DFT results

Compound	Symmetry	System	Theory	Remark	DOS at EF [states/(eV atom)]
Al3Hf	I4/mmm, No. 139	suspended 0.94 nm diameter [001]-oriented nanowire, tI8 D0₂₂ lattice, 36 atoms per period along the axis, as Al27Hf9	PBEsol + non-self-consistent spin-orbit coupling on rescaled r2SCAN geometries	partly reconstructed from the ideal cut; a lower structure may have been missed	0.535
rhodium (Rh)	Fm-3m, No. 225	random substitution of rhodium by magnesium, 12.0 defects per 100 lattice sites	r2SCAN on PBEsol geometries	-	1.1
aluminum (Al)	Fm-3m, No. 225	random substitution of aluminum by bromine, 2.9 defects per 100 lattice sites	DFT-PBEsol	many defects may have changed form on relaxing	0.41